Simulation summary

We ran transition-state theory with Eckart tunneling on ωB97M-V//ωB97X-D3(BJ) on the gas-phase reaction SiCl3(CH2CH2CH3) + HOSiH2OSiH2OH → SiCl2(CH2CH2CH3)(OSiH2OSiH2OH) + HCl (path: proton relay through the neighboring OH; second reactant: a molecular model of a pair of neighbouring silanols; surface modeled: silica) (remark: not checked against measurements; the direct proton transfer may be lower; part of the path wasn't followed, so the barrier may be higher) and found that its log10 per-collision reaction probability (HPL, 100 °C) is -16.6, its log10 per-collision reaction probability (HPL, 200 °C) is -14.9, its log10 per-collision reaction probability (HPL, 300 °C) is -13.7 and its log10 per-collision reaction probability (HPL, 400 °C) is -12.8.
We ran RPBE//rev-vdW-DF2 on CH4 adsorbed on Ir(111) (remark: the same calculation in rev-vdW-DF2 missed its lab check) and found that its adsorption energy E_ads (negative = bound) is 0.09 eV.
We ran r2SCAN-D4//ωB97X-D3(BJ) on gaseous Ru(Me-amd)⁻ (quintet, anion of: (N,N'-dimethylacetamidinato)ruthenium) (remark: the triplet is spin-contaminated, so the true gap may differ much) and found that its electronic energy difference (triplet minus quintet) is 0.36 eV.
We ran HSE06 hybrid DFT on the polar Pca2₁ phase of ZrO2 with 9.38 cat.% Sr and compensating vacancies on 4.69% of O sites (stress-free, one quasi-random Zr29Sr3O61 cell) (remark: not checked against measurements; the polar phase is strongly distorted) and found that its cell parameter a is 5.287 Å, its b-axis lattice parameter is 5.109 Å and its c-axis length is 5.166 Å.
We ran r2SCAN meta-GGA on a free-standing 0.71 nm thick (110) film of Al (Fm-3m) (5 atomic layers) and found that its density of states at the Fermi level is 0.302 states/(eV atom).
When beta-Ni3Sb (r2SCAN structure) is calculated with r2SCAN + Boltzmann transport with a constant mean free path (remark: not checked against measurements; the lattice has imaginary phonons at 295 K in one or more functionals), the transverse orbital magnetoresistance ratio averaged over three axes for field times mean free path of 100 T nm is 0.45 %, the transverse orbital magnetoresistance ratio averaged over three axes for field times mean free path of 1000 T nm is 13 %, the longitudinal orbital magnetoresistance Δρ/ρ at Bℓ = 100 T nm, averaged over three axes is 0.34 % and the longitudinal orbital magnetoresistance Δρ/ρ at Bℓ = 1000 T nm, averaged over three axes is 8.7 %.
When the reaction Sn-O-H* + HfCl4 → Sn-O-HfCl3* + HCl (next cycle's ligand exchange; following O-H* + SnCl4 → O-SnCl3* + HCl and then O-SnCl3* + H2O → O-SnCl2(OH)* + HCl and then O-SnCl2(OH)* + H2O → O-SnCl(OH)2* + HCl and then O-SnCl(OH)2* + H2O → O-Sn(OH)3* + HCl; the grafted Sn is bonded to one O and one OH of the surface) on OH-terminated α-cristobalite SiO2(101), 4.9 single SiOH/nm² (1.63 nm² cell) is calculated with r2SCAN+rVV10, the d_Hf-O (new bond, final state) is 1.90 Å.
We ran rev-vdW-DF2//r2SCAN+rVV10 on the reaction Si-H* + AlMe2(OiPr) → Si-Me* + AlHMe(OiPr) (ligand's swap with surface hydrogen) on Si(100)-(2×1), with one H on each dimer atom (1.18 nm² cell) (remark: not checked against measurements) and found that its activation energy from the adsorbed state is 1.02 eV, its ΔETS (vs. separated reactants) is 0.46 eV, its reverse energy barrier from the product state before desorption is 0.84 eV and its maximum rise in energy from any state to a later one on the full reaction and desorption profile is 1.02 eV.
When the CH3CH2CH2 adsorbate on a Mo/Si-terminated (110) slab of tetragonal MoSi2 is calculated with RPBE//rev-vdW-DF2 (remark: the same calculation in rev-vdW-DF2 missed its lab check), the E_f (vs. CH4(g), H2(g)) is 2.49 eV.
When the reaction OH* + aniline → NHPh* + H2O (surface group's replacement) on hydroxylated MgO(111) bearing 13.1 bridging OH groups per nm² (0.91 nm² cell) is calculated with rev-vdW-DF2//r2SCAN+rVV10 (remark: not checked against measurements; includes a rearrangement after desorption; the product isn't quite the equation's), the desorption energy E_des (gaseous product) is -0.71 eV.
When the gas-phase dissociative ionization e⁻ + CF3C≡CF → CF3⁺ + C2F + 2 e⁻ (parent molecule: tetrafluoropropyne) is calculated with B2GP-PLYP-D3(BJ)//ωB97X-D3(BJ) (remark: this method's mean absolute error is over its lab check's limit), the thermodynamic threshold (T = 0 K) is 14.47 eV.
When an In atom (neighbours O at 2.09, 2.09, 2.09, 2.16 and 2.29 Å; nearest metal In at 3.22 Å; 3.16 Å from the defect) at an O vacancy holding one H (charge 0; as H on metal; the missing O was bonded to 1 In and 2 Zn; nearest metals Zn at 1.8 Å, Zn at 2.0 Å, In at 2.1 Å, In at 3.2 Å and Zn at 3.3 Å) in amorphous In-Zn mixed oxide with a molar In-to-Zn ratio of 1:2 is calculated with HSE06 on r2SCAN geometries (remark: not checked against measurements; a learned potential made the glass; it may ionize in a larger cell; this method's Ga and In couplings were 30 to 70% too small in two measured radicals; the isotropic part lacks core polarization; this form is never the stable one in HSE06), the Fermi contact term for ¹¹⁵In is 139 MHz, the ¹¹⁵In hyperfine interaction along the principal axis of weakest coupling is 136 MHz, the middle eigenvalue of the In-115 hyperfine matrix (ordered by magnitude) is 136 MHz and the principal hyperfine parameter Aii of ¹¹⁵In (largest in magnitude) is 146 MHz.
We ran scalar-relativistic r2SCAN on an isolated pair of neutral C and Zr atoms (lowest electronic state found, the interaction energy over the bare nuclei's repulsion) (remark: not checked against measurements) and found that its screening function of the repulsive pair potential at 0.4 Å is 0.113, its screening function of the repulsive pair potential at 0.45 Å is 0.0924, its screening function of the repulsive pair potential at 0.5 Å is 0.0762 and its screening function of the repulsive pair potential at 0.6 Å is 0.0532.
When gaseous TaO2Cl (name: chlorodioxotantalum) is calculated with binary-encounter-Bethe (BEB) theory on Hartree-Fock orbitals with an ωB97M-V threshold (remark: not checked against measurements; Hartree-Fock's electronic state may differ from DFT's), the total ionisation cross section σ_ion for 100 eV electrons is 9.49 Å², the total ionisation cross section σ_ion for 200 eV electrons is 7.91 Å², the total ionisation cross section σ_ion for 500 eV electrons is 4.83 Å² and the total ionisation cross section σ_ion for 1000 eV electrons is 2.97 Å².
We ran ωB97M-V/SMD//B3LYP-D4 on the oxidation of the Ge–Ge bond in the germanium cluster model GeF3–GeH3 by HO2⁻ in aqueous solution (3 further explicit waters, etchant at 1 mol/L, multistep oxidation) (remark: this method missed its lab check; probably too high, as this functional overestimates saddles with a long O-O bond) and found that its Gibbs energy of the seventh transition state relative to the separated reactants (Ge-O forms, O-O breaks and H transfer, 25 °C) is 23.9 kJ/mol.
We ran harmonic transition-state theory on optB88-vdW//rev-vdW-DF2 on CH3CH(CH3)NCHCHNC(CH)CH3* dissociation to CH3C(CH)NCHCHNC(CH3)CH3* + H* on the NiAl(110) surface exposing both Al and Ni (remark: the same calculation in rev-vdW-DF2 missed its lab check on barriers) and found that its log10 of the forward rate constant in s⁻¹ at 200 °C is 4.2, its log10 of the forward rate constant in s⁻¹ at 300 °C is 5.8, its log10 of the forward rate constant in s⁻¹ at 400 °C is 6.9 and its log10 of the site-normalized backward rate constant in s⁻¹ at unit coverages, 300 °C is 6.8.
When germanium-site lanthanum (LaGe) in α-GeTe (R3m) is calculated with r2SCAN+rVV10, the d_min(La–Te), q = +1 is 3.12 Å and the distance of the La atom from the lattice site, charge +1 is 0.38 Å.
We ran ωB97X-D3(BJ) on gaseous Sc(NH2) (name: amidoscandium) and found that its Sc–N interatomic distance is 1.935 Å.
When the reaction Hf(NMe2)4 → HfC8H24N4(H)* (in which the surface's O-H bond parts, with what it took from the surface in brackets; Hf(NMe2)4 = tetrakis(dimethylamido)hafnium) at a full inhibitor layer of ethanethiol (bound by EtSH + OH* → C2H5S* + H2O; 3.3 per nm²), less one molecule per cell, on OH-terminated amorphous HfO2 (6.7 OH nm⁻²) (1.19 nm² cell, gas at 10 Pa) is calculated with transition-state theory on HSE06-D3(BJ)//r2SCAN+rVV10 (remark: not checked against measurements; one patch of a glass that a learned potential made; the product can fall back, so it assumes a further step that takes 1 s; with estimated vibrations), the log10 of the net turnover frequency in s⁻¹ at 150 °C, neglecting competing reactions is 2.0, the log10 of the net turnover frequency in s⁻¹ at 250 °C, neglecting competing reactions is -2.4 and the log10 of the net turnover frequency in s⁻¹ at 350 °C, neglecting competing reactions is -5.3.
When the gas-phase dissociation InH2(SMe) → InH2 + SMe is calculated with r2SCAN-D4//ωB97X-D3(BJ) (remark: not checked against measurements), the dissociation energy at 0 K is 2.99 eV.
We ran HSE06 hybrid DFT on boron-site hafnium (HfB) in cubic BAs (F-43m) (remark: this method missed its lab check) and found that its maximum stable charge state, q_max is 1 e and its minimum stable charge state is -1 e.
We ran r2SCAN+rVV10//rev-vdW-DF2 on the *Si(CH3)2(OC(CH3)(CHC(CH3)(O))) → *acac + *Si(CH3)2 step on cobalt (0001) (acac: acetylacetonate) (remark: the same calculation in rev-vdW-DF2 missed its lab check; its magnetic state may differ from rev-vdW-DF2's) and found that its forward activation barrier from the adsorbed reactant is 1.02 eV.
When gold at an interstitial site (Au_i) in zinc-blende AlAs (F-43m) is calculated with r2SCAN meta-GGA (remark: a lower state may be missing), the unpaired-electron count n_unp at a net charge of +1 is 0.0, the unpaired-electron count n_unp at a net charge of 0 is 1 and the unpaired-electron count n_unp at a net charge of -1 is 0.0.
When a single gas-phase pair of neutral Rh and Au atoms (lowest electronic state found, spin-unrestricted) is calculated with scalar-relativistic r2SCAN, the ⟨S**2⟩ at r = 0.4 Å is 6.01, the ⟨S**2⟩ at r = 0.45 Å is 2.96, the ⟨S**2⟩ at r = 0.5 Å is 0.05, the ⟨S**2⟩ at r = 0.6 Å is 0.35, the ⟨S**2⟩ at r = 0.7 Å is 0.00 and the ⟨S**2⟩ at r = 0.8 Å is 2.01.